Calculated properties

According to r²SCAN, Nb2Ni3Si in P4332 has a rigidity modulus of 119 GPa and an E-modulus of 304 GPa.

According to r²SCAN, a (0001)-oriented RuAlO$_3$ surface in R32 (remark: may be polar) has a surface energy per unit area of 1.89 J m-2.

According to r²SCAN, SnSiO$_3$ in R$\bar{3}$ has a D$_{calc}$ of 4.54 g/cm³, a decomposition energy ΔE$_d$ (compound minus competing phases) of 60 meV per atom and an atomisation energy per atom of 5.60 eV per atom.

According to r²SCAN, a (10$\bar{1}$0)-oriented WKO$_3$ surface in P6$_3$/mmc has a surface energy per unit area of 1.15 J m-2.

According to HSE, UTlCs$_2$Cl$_6$ in P2$_1$/c has a theoretical bandgap of 2.78 eV.

According to r²SCAN, a (111)-oriented Zr$_4$Sc$_3$N$_8$ surface in C2/m has a work function Φ of 2.67 eV.

At the HSE06+D3 level, Pr$_2$SeS$_2$ in Pnma shows a mean atomic volume of 24.2 Å^3/atom.

According to r²SCAN+rVV10, Cu$_4$Ni$_{20}$Ta$_4$NaTe$_4$ in I4/mmm has a heat of formation of -0.25 eV per atom.

According to GGA-PBEsol, a (110)-oriented SnPd$_6$Y surface in Fm$\bar{3}$m has a work function Φ of 4.20 eV.

At the r²SCAN level, the (100) surface of SrCa(O2)2 in C2 shows a semilocal ionisation potential IP = E$_{vac}$ − E$_V$ of 5.07 eV and an EA (semi-local DFT) of 1.37 eV.

According to r²SCAN+rVV10, SnMg$_{30}$Te$_{32}$ in P$\bar{4}$3m has an incompressibility of 35 GPa.

According to r²SCAN, the (210) surface of HfOs in Pm-3m has a surface energy per unit area of 3.10 J m-2.

At the r²SCAN+rVV10 level, H in an interstitial position in Sn$_4$Mg$_4$Cu$_{11}$SbTe$_{20}$ in I$\bar{4}$2m shows an E$_b$ of one added H atom of -0.87 eV, a lattice volume expansion due to a single hydrogen interstitial of 15.3 Å^3 and a change in total magnetic moment of the cell on adding one H atom of 0.00 μ_B.

According to r²SCAN, a (10$\bar{1}$6)-oriented 4H-gallium antimonide surface in P6$_3$mc has a surface energy per unit area of 0.60 J m-2.

At the a search for surface states (r²SCAN) level, Sr$_4$GeSi$_3$O$_{16}$H$_8$ in P2 (face: (1 0 0)) shows a theoretical surface bandgap E$_g$ of 4.90 eV.

According to RPBE, Al$_2$IrY in Cmcm (compare: mixture) has a V$_0$ (RPBE) of 19.58 Å^3/atom and a RPBE formation energy of -0.846 eV per atom.

According to HSE, Mn$_4$Cu$_7$Sr$_6$O$_{10}$S$_6$ in Cmm2 has a theoretical bandgap of 0.00 eV.

According to r²SCAN+rVV10, the (100) surface of Ag2Nb3O7F3 in P21 has a semilocal ionisation potential IP = E$_{vac}$ − E$_V$ of 8.24 eV and an EA (semi-local DFT) of 6.31 eV.

According to r²SCAN, InIr$_2$Si$_2$ in I4/mmm has a net spin moment of 0.00 μB per atom.

At the r²SCAN+rVV10 level, ordered BeTe$_{0.5}$Se$_{0.5}$ in Pna2$_1$ shows a theoretical bandgap of 3.00 eV.

At the r²SCAN+rVV10 level, Ga2Te2Se in Cc shows a net spin moment of 0.00 μB per atom.

At the r²SCAN+rVV10 level, a (40$\bar{1}$)-oriented AlGa$_{11}$O$_{18}$ surface in Cm shows a surface energy per unit area of 1.38 J m-2.

Measurements on ScTe (hexagonal, P63/mmc) find a density of 5.65 g/cm³ (298 K). According to r²SCAN+rVV10, scandium monotelluride (ScTe) in P6$_3$/mmc has a D$_{calc}$ of 5.70 g/cm³, a decomposition energy ΔE$_d$ (compound minus competing phases) of 46 meV per atom, an atomisation energy per atom of 4.68 eV per atom and a Fermi-level density of states of 0.58 per eV per atom.

According to r²SCAN, a (130)-oriented In$_2$PdBa surface in Cmcm has a surface energy per unit area of 0.67 J m-2.

At the HSE level, ScAlO3 in R3c shows a theoretical lowest direct bandgap of 6.80 eV.

According to r²SCAN, a (110)-oriented Pd$_2$Er$_2$O$_7$ pyrochlore surface has a surface energy per unit area of 2.38 J m-2.

At the r²SCAN+D4 level, GeSi$_4$H$_2$ in Cmcm shows a mean atomic volume of 17.8 Å^3/atom.

According to r²SCAN+rVV10, Zn$_2$Ca$_4$As$_2$Te$_3$ in P$\bar{3}$m1 has an incompressibility of 50 GPa.

At the r²SCAN level, CsTb3Cu8Ge8 in P4/mmm shows a rigidity modulus of 34 GPa and an E-modulus of 87 GPa.

At the r²SCAN+D3 level, Hf$_2$Te in P4/nmm shows a D$_{calc}$ of 11.05 g/cm³, a decomposition energy ΔE$_d$ (compound minus competing phases) of 15 meV per atom and a Fermi-level density of states of 0.57 per eV per atom.

According to r²SCAN+rVV10, KAlTa4Te4 in P4/m has a net spin moment of 0.00 μB per atom.

In the lab, La2Se3 (I-43d) shows a cohesive energy of 5.11 eV per atom (heats of formation). In the lab, La2Se3 (cubic, I-43d) shows a density of 6.15 g/cm³ (theoretical density). According to r²SCAN+rVV10, lanthanum sesquiselenide (La$_2$Se$_3$) in I$\bar{4}$2d has a D$_{calc}$ of 6.14 g/cm³, a decomposition energy ΔE$_d$ (compound minus competing phases) of 10 meV per atom and an atomisation energy per atom of 5.66 eV per atom.